Within HISS, an As monovacancy near the interface of HfO$_2$-capped, In-terminated InAs(001) (8.1 Å deep in InAs, measured from interface 1 (upper cation-terminated (001) face of InAs against HfO$_2$), 4 In neighbours) (remark: one site in one model; one charge is only metastable; includes a wider rearrangement of the stack; not converged with the cell's size; the same calculation in HSE06 missed its lab check) is found to have a transition level above valence band of InAs (-1/-3) of 1.28 eV and a transition level above valence band of InAs (-2/-3) of 1.13 eV.

The reaction 1/2 N2(g) → N(surface) on N-covered Rh(111) at a coverage of 16.1 N atoms/nm², starting from the clean surface (0.75 nm² supercell) was studied in r²SCAN+rVV10 (remark: this method missed its lab check; a rebuilt layer, which a real surface needn't reach; r2SCAN+rVV10's magnetism here may be an artefact), where its mean reaction energy (from zero up to this coverage) equals 0.35 eV and its mean reaction energy (from 12.1 per nm² up to this coverage) equals 0.71 eV.

F interstitial in amorphous Ga$_2$O$_3$ (averaged over sites) was studied in HSE06 + transition-state theory with r²SCAN prefactors (remark: a learned potential made the glass; not checked against measurements; a lower hop is often missed; one hop doesn't show how mobile it is), where its log10 of the lowest-barrier hop's rate per second (charge -1, F moves to another place, at 100 °C) equals -0.4, its log10 of the lowest-barrier hop's rate per second (charge -1, F moves to another place, at 250 °C) equals 3.4 and its log10 of the lowest-barrier hop's rate per second (charge -1, F moves to another place, at 400 °C) equals 5.5.

An O atom (bonded to 2 In and 1 Ga at 1.93 to 2.13 Å) in amorphous oxide of In and Ga in the atomic ratio 2:1 (pristine, quenched model 8) was studied in LAK on r²SCAN geometries (remark: such values missed their lab check; a learned potential made the glass), where its quadrupole coupling C_Q of ¹⁷O equals 5.35 MHz.

An O atom (bonded to 3 Ga; 2.70 Å from the defect) at interstitial H (charge -1; as H on metal; nearest metals Ga at 1.8 Å, In at 2.1 Å, Ga at 2.5 Å, Zn at 2.6 Å and Ga at 2.6 Å) in amorphous indium gallium zinc oxide with an atomic ratio of In:Ga:Zn = 1:3:2 was studied in LAK on r²SCAN geometries (remark: such values missed their lab check; a learned potential made the glass; usually not the lowest form at this charge), where its quadrupole coupling C_Q of ¹⁷O equals 5.56 MHz.

CF$_3$CHO* → CF$_3$CO* + H* on Ir(111) precovered with 3.9 N/nm² (supercell area of 1.03 nm²) was studied in r²SCAN+rVV10//rev-vdW-DF2 (remark: the same calculation in rev-vdW-DF2 missed its lab check on clean surfaces' barriers; any barrier to entering the layer is left out), where its energy of the transition state relative to the gas-phase reactant equals -0.99 eV.

GaN(10$\bar{1}$0) with one F on each top Ga and one H on each top N, after 1.0 N per nm² are each replaced by 3 F (0.99 nm² supercell) was studied in rev-vdW-DF2//r²SCAN+rVV10 (remark: a rebuilt layer, which a real surface needn't reach), where its shift of the vacuum level from the unmodified surface (against the potential deep in the slab) equals 0.33 eV.

An O atom (neighbours Zn at 1.85 Å (which has 3 O), Ga at 1.96 Å (5 O), Zn at 1.98 Å (4 O), Zn at 2.10 Å (4 O); 3.27 Å from the defect) at an O vacancy (charge 0; the missing O was bonded to 4 Zn; nearest metals Zn at 1.6 Å, Zn at 1.8 Å, Zn at 1.9 Å, Zn at 2.6 Å and Ga at 3.5 Å) in amorphous indium gallium zinc oxide with an atomic ratio of In:Ga:Zn = 1:3:6 was studied in HSE06 on r²SCAN geometries (remark: such values missed their lab check; a learned potential made the glass; the sign means little, as η is near 1), where its quadrupole coupling C_Q of ¹⁷O equals 1.54 MHz and its field-gradient asymmetry η equals 0.71.

Within HSE06-D3(BJ)//r²SCAN+rVV10, the ligand transfer F* + Al(C2H5)3 → C2H5* + AlF(C2H5)2, which hands C2H5 to a top Al atom (originally bonded to 6 F) on α-AlF3(01-12) at its sixfold site (1.92 nm² cell) (remark: r2SCAN+rVV10 missed its lab check on barriers; a higher saddle may lie on the way; a lower path may exist; a more strongly bound state lies off this path; the product has a lower form) is found to have an overall barrier (largest rise from any state to a later one, desorption included) of 2.82 eV.

Within HISS, As_Ga near the HfO$_2$/GaAs(110) interface (distance into GaAs from interface 2 of 1.1 Å, interface 2 being the lower (110) face of GaAs against HfO$_2$, neighbours 3 As + 1 O) (remark: one site in one model; the same calculation in HSE06 missed its lab check) is found to have an effective correlation energy U (charge +1) of -0.41 eV.

Within DD-r²SCAN, the Ca$_\text{Al}$–Zr$_\text{Al}$ complex in α-alumina (lowest-energy configuration for each charge state) (remark: not checked against measurements) is found to have a lowest principal value of the elastic dipole (positive if it expands the crystal) (charge 0) of 29.4 eV, a middle principal value of the elastic dipole (positive if it expands the crystal) (charge 0) of 44.3 eV and a highest principal value of the elastic dipole (positive if it expands the crystal) (charge 0) of 44.3 eV.

the complex of Nb(N(CH$_3$)$_2$)4(NH$_2$NH) with HN(CH$_3$)$_2$ formed in the gas-phase protolysis of Nb(N(CH$_3$)$_2$)5 by N$_2$H$_4$ (spin singlet) was studied in r²SCAN-D4//ωB97X-D3(BJ) (remark: not checked against measurements), where its enthalpy at 298 K relative to the separated reactants equals -47.1 kJ/mol.

Within PBE0-D3(BJ) on r²SCAN+rVV10 geometries, the reaction Si-O + H2 → Si-H + H-O of one molecule with one Si-O bond in amorphous Zn2SiO4 (at one 1.62 Å bond picked for a low transition state, with the attacked Si bonded to 4 O, and the leaving O to 1 Si and 2 Zn at angles of 120° and 141° to the bond) (remark: barely checked against measurements; a learned potential made the glass; other bonds change too; probably about 0.2 eV too low, to judge by coupled cluster on molecules; the search is unsure in glasses with a metal; reducing the cations instead may be far more favourable; the attacked bond doesn't fully break) is found to have a transition-state energy (relative to the free gas and the empty glass) of 1.36 eV and an activation barrier (from the molecule's lowest state beside the bond) of 0.98 eV.

Within r2SCAN meta-GGA, Si:Cd (Fd-3m, [Cd] = 7.7×10²⁰ cm⁻³, 1.56% of Si sites) (neutral dopants in a periodic supercell, undoped r2SCAN lattice parameters, without SOC) (remark: not checked against measurements; its carriers are neither clearly free nor bound; the valence band edge is ill-defined) is found to have a theoretical mean energy of the minority-spin impurity band in the gap (above the valence band edge) of 0.28 eV, a theoretical bottom of the minority-spin impurity band in the gap (above the valence band edge) of 0.11 eV, a theoretical top of the minority-spin impurity band in the gap (above the valence band edge) of 0.51 eV, a filling of the minority-spin impurity band in the gap of 18 %, a share on Cd of the minority-spin impurity band in the gap of 18 % and a share on Cd's neighbors of the minority-spin impurity band in the gap of 29 %.

Within G0W0@ωB97X-D3(BJ)//ωB97X-D3(BJ), gaseous AsH2(NHMe) (name: (methylamino)arsine) is found to have a binding energy of occupied level 1 (counted from the highest, with levels of like energy grouped) of 9.4 eV, a binding energy of occupied level 2 (counted from the highest, with levels of like energy grouped) of 9.9 eV, a binding energy of occupied level 3 (counted from the highest, with levels of like energy grouped) of 12.7 eV, a binding energy of occupied level 4 (counted from the highest, with levels of like energy grouped) of 13.1 eV, a binding energy of occupied level 5 (counted from the highest, with levels of like energy grouped) of 14.6 eV and a binding energy of occupied level 6 (counted from the highest, with levels of like energy grouped) of 15.1 eV.

The Hf$_\text{In}$–O$_\text{i}$ complex in monoclinic IGZO in P2/m (cation-ordered structure, In site coordinated by 6 O, average distance 2.19 Å, total magnetic moment 1 μB for q = 0 and 0 μB for q = -1) was studied in HSE06 hybrid DFT (remark: one charge is never the lowest (negative U); such barriers missed their lab check, and real ones can be far lower), where its classical capture barrier from the configuration-coordinate curves (electron capture at charge 0) equals 0.13 eV, its Marcus capture barrier (electron capture at charge 0) equals 0.11 eV and its Marcus capture barrier (hole capture at charge -1) equals 0.11 eV.